1. KAgCu6O4 (R-3m): DFT (PBEsol) elastic stiffness c33 72.47 GPa, elastic stiffness c44 2.00 GPa
2. CdHfCl6 (R3): PBE+D3(BJ) elastic stiffness c33 21.01 GPa, elastic stiffness c44 4.80 GPa, ν_VRH 0.282
3. MgSn2Br6 (P-31m): DFT (PBEsol) elastic stiffness c33 43.91 GPa, elastic stiffness c44 18.22 GPa, ν_VRH 0.352, longitudinal wave velocity of the polycrystalline aggregate 3.256 km/s, aggregate shear-wave velocity V_S 1.556 km/s, elastic Debye temperature θ_D 166.4 K
4. HfZr2N3 (P-3m1): DFT (PBEsol) elastic stiffness c33 440.5 GPa, elastic stiffness c44 206.8 GPa, ν_VRH 0.249
5. Ti2NbAl3 (P-3m1): DFT (PBEsol) elastic stiffness c33 285.9 GPa, elastic stiffness c44 43.48 GPa
6. ScInN2 (P3m1): DFT (PBEsol) elastic stiffness c33 157.2 GPa, elastic stiffness c44 49.18 GPa, ν_VRH 0.348, longitudinal wave velocity of the polycrystalline aggregate 6.180 km/s, aggregate shear-wave velocity V_S 2.980 km/s, elastic Debye temperature θ_D 407.1 K
7. WSiC2 (P6_3mc): DFT-LDA elastic stiffness c33 506.4 GPa, elastic stiffness c44 85.16 GPa
8. TiNiSi4 (P4/mmm): DFT (PBEsol) elastic stiffness c33 270.1 GPa, elastic stiffness c44 123.2 GPa, ν_VRH 0.226, longitudinal wave velocity of the polycrystalline aggregate 8.198 km/s, aggregate shear-wave velocity V_S 4.875 km/s, elastic Debye temperature θ_D 660.1 K
9. Au2CuSn3 (P-3m1): DFT (PBEsol) elastic stiffness c33 168.1 GPa, elastic stiffness c44 41.80 GPa
10. TiW2CN2 (P-6m2): DFT (PBEsol) elastic stiffness c33 868.8 GPa, elastic stiffness c44 251.8 GPa, ν_VRH 0.204, longitudinal wave velocity of the polycrystalline aggregate 7.546 km/s, aggregate shear-wave velocity V_S 4.600 km/s, elastic Debye temperature θ_D 704.0 K
11. TiNbInC (P-6m2): DFT (PBE) elastic stiffness c33 251.6 GPa, elastic stiffness c44 97.12 GPa
12. Nb3Mo3C5N (P31m): DFT (PBEsol) elastic stiffness c33 687.1 GPa, elastic stiffness c44 232.9 GPa, ν_VRH 0.221
13. Cu2InAlO4 (P-3m1): DFT (PBEsol) elastic stiffness c33 459.5 GPa, elastic stiffness c44 23.38 GPa
14. In3NPSb (P3m1): DFT (PBEsol) elastic stiffness c33 122.0 GPa, elastic stiffness c44 18.21 GPa, ν_VRH 0.342, longitudinal wave velocity of the polycrystalline aggregate 3.983 km/s, aggregate shear-wave velocity V_S 1.951 km/s, elastic Debye temperature θ_D 224.7 K
15. GaBP2 (R3m): DFT-LDA elastic stiffness c33 294.1 GPa, elastic stiffness c44 76.51 GPa, ν_VRH 0.210, hardness (Vickers, empirical estimate) 12.69 GPa, longitudinal wave velocity of the polycrystalline aggregate 7.705 km/s, aggregate shear-wave velocity V_S 4.669 km/s
16. TaSnS2Se2 (P3m1): PBE+D3(BJ) elastic stiffness c33 45.02 GPa, elastic stiffness c44 14.12 GPa